Compound, Space group, Case, Theory, Remark, Result
orthorhombic CdZnLi2Rb2Se4, #21, -, r²SCAN, -, volume per atom 25.7 Å³ per atom
monoclinic MoSi3C4, #8, -, PET-OMat-S (machine-learned potential), without LO-TO splitting, ω_max(Γ) 765 cm⁻¹
(001) monoclinic Mo5V2 surface, #12, 6.8 Å film, r2SCAN+rVV10+SOC, -, vacuum work function 3.82 eV
(110) tetragonal ZnIr4Nb3 surface, #123, 4.0 Å film, HSE06, doubtful: it includes the strain energy of another functional's geometry, surface energy σ 2.47 J/m2
V5S4, I4/m, "(101) surface, 11.8 Å film", PET-MAD-S 1.6 (machine-learned potential), -, surface energy σ 1.59 J/m2
(001) monoclinic Bi4Pt2Rh surface, #12, 6.1 Å film, GGA-PBEsol, -, vacuum work function 3.98 eV
(001) orthorhombic InI2 surface, #52, 16.6 Å film, AM05, -, E_vac − E_VBM 6.09 eV
orthorhombic Zn2Au2Mg3, #65, "neutral antisite Au on the Zn sublattice (Au_Zn), 28-atom cell, from the pure elements", PET-OMat-S (machine-learned potential), -, defect formation energy -0.78 eV
ilmenite-type SnZnO3, #148, "Hf-on-Zn substitution (Hf_Zn), 1 in 8", GGA-PBEsol, doubtful: two programs disagree under PBEsol, energy of substitution -3.76 eV
Hf2Zr3C2N3, Cm, "neutral N interstitial, 30-atom cell", r2SCAN-L, -, density of states N(E) averaged over approximately EF ± 0.4 eV 0.254 states/eV per atom
tetragonal Ga6ZnHf, #123, "neutral missing Hf atom (v_Hf), 32-atom cell", GGA-PBEsol, -, density of states N(E) averaged over approximately EF ± 0.4 eV 0.398 states/eV per atom
(10-11) rhombohedral Au3Ba2 surface, #166, 12.2 Å film, rMGGAC, -, vacuum work function 1.78 eV
tetragonal Al2Ru, #139, "Ti-on-Al substitution (Ti_Al), 1 in 18", GGA-PBEsol, -, energy of substitution 0.54 eV
hexagonal ZrHfCGe, #187, -, GGA-PBEsol, -, density of states N(E) averaged over approximately EF ± 0.4 eV 0.348 states/eV per atom
W2Mo2STe7, P3m1, "Sn substituting for W (next to 6 Te), 1 in 6", HISS, -, calculated highest occupied to lowest unoccupied eigenvalue gap 0.000 eV
(100) tetragonal NiHfGe2 surface, #129, 5.7 Å film, HISS+SOC, doubtful: it includes the strain energy of another functional's geometry, surface energy σ 1.94 J/m2
(10-10) hexagonal IrRu3 surface, #194, 9.3 Å film, HSE06, doubtful, density of states N(E) averaged over approximately EF ± 0.2 eV 0.862 states/eV per atom
RuCoAl, Cmcm, "(001) surface, 6.4 Å film", GGA-PBEsol, -, total magnetic moment per atom 0.70 μ_B/atom
hexagonal PtTi6Ge2, #189, "neutral antisite Pt on the Ti sublattice (Pt_Ti) (6-fold site), 27-atom cell", PBEsol+DMFT, -, max. long-lived d moment (PM state) 0.226 μB; largest unscreened (instantaneous) d-shell local moment 1.665 μB
Ti2VIr3, P4/mmm, "(101) surface, 11.0 Å film", r²SCAN, -, surface energy σ 2.43 J/m2
tetragonal MoTaN, #129, "Na-on-Mo substitution (Na_Mo), 1 in 8", r²SCAN, -, cell length a 3.080 Å; c-axis length 7.843 Å; ⟨dNN⟩ at the dopant site 2.249 Å; change in average atomic volume 0.532 %
Pt2S3Se, -, "neutral missing S atom (v_S) (site 1 of 3) in a sheet, 36-atom cell, from the pure elements", WC, doubtful: it includes the strain energy of another functional's geometry, defect formation energy 2.15 eV
Hf2NiAl3, P63/mmc, -, HSE06, -, density of states N(E) averaged over approximately EF ± 0.4 eV 0.602 states/eV per atom
InGa4As2Sb3, I-4m2, "(100) surface, 6.4 Å film", HISS, -, E_vac − E_VBM 5.02 eV